DFT results

Task: estimate the r²SCAN result for V_N-Ge_Si in beta-Si₃N₄ (charge +1, on the N site with 3 Si at 1.73 to 1.74 Å, atom: N with 2 Si at 1.71 to 1.74 Å and 1 Ge at 1.89 Å, 1.9 Å from the defect) (remark: the vacancy's electrons may be shared out unevenly).
Answer: ground-state partial charge on nitrogen from Bader analysis -2.09 e and defect-induced change in the Bader charge on nitrogen 0.24 e